| Crystal | Method | Remark | Result |
|---|---|---|---|
| CdPSe3/indium monoselenide heterobilayer | r2SCAN+rVV10 with HSE06 band edges | - | CBM of CdPSe3 relative to InSe 0.198 eV |
| magnesium(0001) [P63/mmc]/boron arsenide (110) [F-43m] stack | r2SCAN+rVV10 | - | shortest nearest-neighbor distance across the interface 2.37 angstrom; interfacial dipole energy -1.07 eV |
| Cmcm Hf3AlN(021) on R-3c InBO3(10-11) | r2SCAN+rVV10 with HSE06 band edges | this method failed a lab check: a barrier's change between two metals on one substrate | electron barrier height 0.805 eV; hole barrier height 3.96 eV |
| sodium selenide (111) [Fm-3m]/cadmium sulfide (0001)A [P63mc] stack | r2SCAN+rVV10 | - | W_sep 0.708 J/m²; shortest nearest-neighbor distance across the interface 2.77 angstrom; interfacial dipole energy -1.95 eV |